r²SCAN+rVV10 predicts that PbAuI3 (R-3, No. 148) has a theoretical direct gap Eg^dir of 2.23 eV.
r²SCAN+rVV10 gives Cs2AlBr5 (I4/mcm) a theoretical direct gap Eg^dir of 4.02 eV.
HSE06 predicts that LiPO2F2 (lithium difluorophosphate) (Cmcm, No. 63) has a theoretical direct gap Eg^dir of 7.84 eV.
HSE06 gives zinc-blende aluminum arsenide (F-43m, No. 216) a theoretical direct gap Eg^dir of 2.87 eV. When AlAs (F-43m) is measured, the smallest direct gap is 3.02 eV (300 K).